{"formula": "(111) face of silicon with all top-layer atoms singly terminated by CH₃", "case": "etch step (*Si)3Si(CH3) + HF(g) → (*Si)2SiF(CH3) + *SiH (HF breaking the Si-Si back bond), in-plane cell area of 1.15 nm²", "xc": "rev-vdW-DF2//r2SCAN+rVV10", "remark": "not checked against measurements", "reaction energy (from the separated reactants to the product, at the best site found) [eV]": 0.06}
{"formula": "otherwise clean Si(001)-2×1 with one P atom occupying the closest equivalent top site that is not bonded to the site", "case": "reaction SiH2Cl* → SiHCl* + H* (decomposition of an adsorbed fragment; the group's H moves to a surface Si atom that is three or more bonds from its site, and its Si atom bonds to a surface Si atom that is two bonds from its site) at the two atoms of one dimer (Si-SiH2Cl and Si-Cl), surface supercell of 2.36 nm²", "xc": "r2SCAN+rVV10", "remark": "not checked against measurements; a bare dimer is flat rather than buckled in some state; the reference surface relaxed to a lower form", "reaction energy [eV]": -0.60}
{"formula": "elementary step *AlI + *H → *Al + *HI on the Al-terminated (101̄1) surface of Ni₂Al₃", "xc": "RPBE//rev-vdW-DF2", "remark": "this method puts whole depositions too far uphill", "reaction energy (each species adsorbed separately) [eV]": 1.97}
{"formula": "HI* → H* + I* on CH₂CHCHCH₂-precovered Mo(110) (1.8 CH₂CHCHCH₂/nm²)", "case": "A = 1.12 nm²", "xc": "optB88-vdW//rev-vdW-DF2", "remark": "not checked against measurements; the layer has a lower arrangement that the search missed", "reaction energy (each species adsorbed separately) [eV]": -2.61}
{"formula": "the reaction CH3OH* → CH3O* + H* on Ir(111) precovered with 9.7 O per nm²", "case": "1.03 nm² cell", "xc": "rev-vdW-DF2", "remark": "not checked against measurements; the layer rearranges into a higher form than its reference, and a lower one may exist; the search may have missed a lower arrangement of the layer", "reaction energy (each species adsorbed separately) [eV]": 1.01}
{"formula": "(0001) surface of α-Al₂O₃, hydroxylated with 15.3 bridging OH per nm²", "case": "reaction O-H* + (O)2WF4* → (O)3WF3* + HF (later ligand exchange; following O-H* + WF6 → O-WF5* + HF and then O-H* + O-WF5* → (O)2WF4* + HF; the grafted W is bonded to two O and one OH of the surface), simulation cell of area 1.37 nm²", "xc": "HSE06-D3(BJ)//r2SCAN+rVV10", "remark": "not checked against measurements", "reaction energy (to the separated products) [eV]": 0.82, "reaction energy (to the separated products, at the best site found) [eV]": 0.70, "reaction energy (to the adsorbed products, before desorption) [eV]": 0.36, "desorption energy of the gaseous product [eV]": 0.46}
{"formula": "CH₂CHO(ads) → CH₂CO(ads) + H(ads) on the Pt(111) surface", "xc": "r2SCAN+rVV10//rev-vdW-DF2", "remark": "not checked against measurements", "reaction energy (each species adsorbed separately) [eV]": -0.74}
{"formula": "reaction Ru(CH2CHCHCH2)(PhEt)* + O* → Ru(PhEt)* + CH2CHCHCH2O* on Ru(0001)", "case": "PhEt: ethylbenzene", "xc": "optB88-vdW//rev-vdW-DF2", "remark": "this method puts whole depositions too far uphill; a bond is so stretched that an adsorbate may be little more than its pieces", "reaction energy (each species adsorbed separately) [eV]": 0.19}
{"formula": "amorphous-phase La₂Si₂O₇", "case": "reaction La-O + H2 → La-H + H-O of one molecule with one La-O bond, arithmetic mean across 3 typical bonds", "xc": "r2SCAN+rVV10", "remark": "this method missed its lab check on reaction energies; a learned potential made the glass; the search is unsure in glasses with a metal; many such bonds gave no path; at some sites the attacked bond doesn't fully break", "reaction energy (from the free gas and the empty glass, negative if favourable) [eV]": 1.62}
{"formula": "porous organosilicate glass (SiCOH) with two methyl groups to three Si (modelled as Si27C18O45H54)", "case": "reaction Si-O + H2S → Si-SH + H-O of one molecule with one Si-O bond, at one 1.63 Å bond picked as typical, with the attacked Si bonded to 3 O and 1 C, and the leaving O to 2 Si at an angle of 143° to the bond", "xc": "r2SCAN+rVV10", "remark": "this method missed its lab check on reaction energies; the glass is a bond-switching model", "reaction energy (from the free gas and the empty glass, negative if favourable) [eV]": 0.74}
{"formula": "elementary step CO* → C* + O* on HfN(100) (Hf/N-terminated)", "xc": "rev-vdW-DF2", "remark": "not checked against measurements", "reaction energy (each species adsorbed separately) [eV]": -0.11}
{"formula": "a-SiO_x with x = 1.5 (simulation cell: Si₄₄O₆₆)", "case": "reaction Si-O + H2 → Si-H + H-O of one molecule with one Si-O bond, search over bonds of this kind, lowest result", "xc": "r2SCAN+rVV10", "remark": "this method missed its lab check on reaction energies; the glass is a bond-switching model", "reaction energy (from the free gas and the empty glass, negative if favourable) [eV]": 0.60}
{"formula": "amorphous carbon-doped silicon oxide (SiCOH) with a methyl/Si molar ratio of unity (represented by Si₂₂C₂₂O₃₃H₆₆)", "case": "reaction Si-CH3 + HBr → Si-Br + CH4 of one molecule with one Si-CH3 bond, one bond chosen as representative, 1.84 Å long, coordination 3 O + 1 C at the attacked Si and 3 H + 1 Si at the leaving C, angles to the bond at that C 109°, 112°, 112°", "xc": "PBE0-D3(BJ) on r2SCAN+rVV10 geometries", "remark": "the same calculation in r2SCAN+rVV10 missed its lab check on reaction energies; the glass is a bond-switching model", "reaction energy (from the free gas and the empty glass, with the by-product removed to the gas, negative if favourable) [eV]": -1.00}
{"formula": "the reaction AlH(MeCp)* → Al(MeCp)* + H* on Al-terminated D023-ZrAl3(110)", "xc": "optB88-vdW//rev-vdW-DF2", "remark": "this method puts whole depositions too far uphill", "reaction energy (each species adsorbed separately) [eV]": 0.08}
{"formula": "elementary step HCOOH* → COOH* + H* on PF₃-covered Rh(111) with 3.0 preadsorbed PF₃ per nm²", "case": "A = 1.01 nm²", "xc": "rev-vdW-DF2", "remark": "not checked against measurements", "reaction energy (each species adsorbed separately) [eV]": -0.57}
{"formula": "reaction Ti(C6H6)* → Ti* + C6H6* on Si/Ti-terminated C54-TiSi2(131) (axes a < b < c)", "xc": "rev-vdW-DF2", "remark": "this method puts whole depositions too far uphill", "reaction energy (each species adsorbed separately) [eV]": 0.92}
{"formula": "α-cristobalite SiO₂(101) surface with 4.9 single silanol groups/nm²", "case": "reaction O-Zr(C5H5)(NMe2)2* + O → O-Zr(C5H5)(NMe2)(NMeCH2)* + OH (hydrogen abstraction by a radical; following O-H* + ZrCp(NMe2)3 → O-Zr(C5H5)(NMe2)2* + HNMe2; the grafted Zr is bonded to one O of the surface), simulation cell of area 1.63 nm²", "xc": "HSE06-D3(BJ)//r2SCAN+rVV10", "remark": "not checked against measurements", "reaction energy (from the separated reactants to the separated products) [eV]": -0.55}
{"formula": "fluorinated (010)-oriented beta-phase Ga₂O₃, fluorine areal density 11.6×10¹⁴ cm⁻²", "case": "ligand transfer F* + SiBr(CH3)3 → Br* + SiF(CH3)3, which hands Br to a top Ga atom (originally bonded to 3 F and 2 O), cell area 1.37 nm²", "xc": "ωB97M-V//r2SCAN+rVV10", "remark": "not checked against measurements; the ligand ends on another atom; the surface is metastable, as it has a lower form", "reaction energy (from the most strongly bound state found to the separated products) [eV]": 1.17}
{"formula": "the reaction Al(dmap)(CH3)2* → Al(CH3)2* + dmap* on Ni(111)", "case": "dmap: 1-dimethylamino-2-propoxide", "xc": "rev-vdW-DF2", "remark": "this method puts whole depositions too far uphill; a pose with a barely broken bond is lower", "reaction energy (each species adsorbed separately) [eV]": -0.10}
{"formula": "WCl₆_ads + BH₂_ads → WCl₅_ads + BH₂Cl_ads over W(110)", "xc": "r2SCAN+rVV10//rev-vdW-DF2", "remark": "this method puts whole depositions too far uphill", "reaction energy (each species adsorbed separately) [eV]": -3.14}
{"formula": "pristine Ta(110) surface", "case": "reaction B2H6 → H* + B2H5* (dissociative adsorption), surface supercell of 1.23 nm²", "xc": "rev-vdW-DF2//r2SCAN+rVV10", "remark": "not checked against measurements", "reaction energy (from the separated reactants to the product, at the best site found) [eV]": -2.07}
{"formula": "reaction Zr(CH3O)(MeCp)2* → Zr(CH3O)(MeCp)* + (MeCp)* on Si-terminated ZrSi2(021) (axes c < a < b)", "xc": "rev-vdW-DF2", "remark": "this method puts whole depositions too far uphill", "reaction energy (each species adsorbed separately) [eV]": -0.62}
{"formula": "Cl loss from adsorbed RhCl₂ to give RhCl* and Cl* on the Al/Rh termination of RhAl(110) after preadsorption of 6.9 Al(CH₃)/nm²", "case": "A = 1.01 nm²", "xc": "optB88-vdW//rev-vdW-DF2", "remark": "this method puts whole depositions too far uphill; an adsorbed state may be short-lived; only a state on top of the layer, and a chemisorbed one may have been missed; the layer rearranges into a higher form than its reference, and a lower one may exist", "reaction energy (each species adsorbed separately) [eV]": -4.76}
{"formula": "amorphous Si3N4 with 4.3 NH2 and 4.3 NH per nm²", "case": "etch step (*N)2(*NH)Si(NH2) + HF(g) + HF(g) → (*N)2(*NH)SiF + HF(g) + NH3(g) (HF replacing NH2, with a second HF as the proton's relay), at the Si that starts bonded to N at 1.71, N at 1.71, N at 1.81 and N at 1.85 Å, whose 1.71 Å bond breaks, 1.16 nm² cell", "xc": "rev-vdW-DF2//r2SCAN+rVV10", "remark": "not checked against measurements; its edge-sharing tetrahedra may be unusually reactive; one patch of a glass that a learned potential made; one site of one small amorphous model; the surface is metastable, as it has a lower form", "reaction energy (from the separated reactants to the separated products) [eV]": -0.92}